{"formula": "Cs₂MnPdCl₆", "sg": "I4/mmm", "xc": "PBE+U", "site magnetic moment (max.) [μ_B]": 4.34, "μ_0M_s [T]": 0.00, "energetic preference for ferromagnetism over the lowest-lying alternative ordering [meV per magnetic atom]": -9}
{"formula": "RbFeF5", "sg": "Immm", "xc": "r2SCAN+U", "site magnetic moment (max.) [μ_B]": 3.24, "μ_0M_s [T]": 0.00, "energetic preference for ferromagnetism over the lowest-lying alternative ordering [meV per magnetic atom]": -84.7}
{"formula": "NiMnSb₂O₈", "sg": "Imm2", "xc": "r2SCAN+U", "site magnetic moment (max.) [μ_B]": 2.75, "μ_0M_s [T]": 0.45, "energetic preference for ferromagnetism over the lowest-lying alternative ordering [meV per magnetic atom]": 2.4}
{"formula": "thortveitite-type nickel diarsenate", "xc": "r2SCAN+U", "site magnetic moment (max.) [μ_B]": 1.73, "μ_0M_s [T]": 0.00, "energetic preference for ferromagnetism over the lowest-lying alternative ordering [meV per magnetic atom]": -13}
{"formula": "YbTiGe", "sg": "P4/nmm", "xc": "r2SCAN", "site magnetic moment (max.) [μ_B]": 0.78, "μ_0M_s [T]": 0.24, "abs(P(EF)) [%]": 66, "energetic preference for ferromagnetism over the lowest-lying alternative ordering [meV per magnetic atom]": 9}
{"formula": "LiMnSe₂", "sg": "P6̄m2", "xc": "PBE", "site magnetic moment (max.) [μ_B]": 3.83, "μ_0M_s [T]": 0.55, "abs(P(EF)) [%]": 60, "energetic preference for ferromagnetism over the lowest-lying alternative ordering [meV per magnetic atom]": 5}
{"formula": "iron monosulfide", "sg": "I4̄m2", "expt.": "FeS (hexagonal): ordered moment 4 μB (for Fe, neutron diffraction)", "xc": "r2SCAN", "site magnetic moment (max.) [μ_B]": 3.12, "μ_0M_s [T]": 0.00, "energetic preference for ferromagnetism over the lowest-lying alternative ordering [meV per magnetic atom]": -263.3}
{"formula": "KCuF₄", "sg": "C2/m", "xc": "r2SCAN", "site magnetic moment (max.) [μ_B]": 1.23, "μ_0M_s [T]": 0.27}
{"formula": "Na3Cu2OsO6", "sg": "C2/m", "xc": "r2SCAN", "site magnetic moment (max.) [μ_B]": 1.29, "μ_0M_s [T]": 0.00, "energetic preference for ferromagnetism over the lowest-lying alternative ordering [meV per magnetic atom]": -137}
{"formula": "KZrTiF₇", "sg": "Cmcm", "xc": "r2SCAN", "site magnetic moment (max.) [μ_B]": 1.31, "μ_0M_s [T]": 0.00, "energetic preference for ferromagnetism over the lowest-lying alternative ordering [meV per magnetic atom]": -6}
{"formula": "Sr₅CuF₁₂", "sg": "Cmm2", "xc": "r2SCAN", "site magnetic moment (max.) [μ_B]": 0.76, "μ_0M_s [T]": 0.00, "energetic preference for ferromagnetism over the lowest-lying alternative ordering [meV per magnetic atom]": -1}
{"formula": "Mg₂FeMoO₆", "sg": "R3", "xc": "r2SCAN+U", "site magnetic moment (max.) [μ_B]": 3.45, "μ_0M_s [T]": 0.44, "energetic preference for ferromagnetism over the lowest-lying alternative ordering [meV per magnetic atom]": 1}